When the band of the Hf-O stretch of OH bonded to Hf (mixed with the antisymmetric Hf-O stretch of O bonded to two Hf; one mode per cell) at the reacting site after the step Hf-O-H* + HfCl4 → Hf-O-HfCl3* + HCl (earlier: HfCl4 binds at O-H and loses Cl as HCl, then H2O replaces the grafted group's Cl with OH, releasing HCl (three times)) on α-cristobalite SiO2(101) with 4.9 single silanols per nm² (1.6 nm² cell) is calculated with rev-vdW-DF2 (remark: not checked against measurements; the product may have lower forms; less sure, as it couples to atoms that were held), the infrared intensity per cell for polarization perpendicular to the surface is 0.3 km/mol. We ran r2SCAN+rVV10 on the band of the Si-P stretch of PH2 bonded to Si (mixed with the motion of the slab's own bonds; one mode per cell) at the reacting site after the step PH3(g) → PH2* + H* (at the two atoms of one dimer (bare Si and bare Si)) on clean Si(001)-2×1 (2.4 nm² cell) (remark: not checked against measurements; the product may have lower forms) and found that its infrared intensity per cell for polarization perpendicular to the surface is 2.4 km/mol.